DFT results

A C interstitial defect (C_i) in monoclinic HfO2 (space group #14) (total spin moment of 1 μB in the +3 charge state and 0 μB in the +2 charge state, with a metastable structure in the +3 charge state) was studied in DD-r2SCAN (remark: one charge is never the lowest (negative U); such values missed their lab check), where its emission width at 0 K (electron capture at charge +3) equals 0.65 eV.